DFT results

Mg$_{2}$Zr$_{6}$Co$_{5}$Ru$_{3}$ in Pm, #6 by PBEsol+DMFT → theoretical band gap 0.00 eV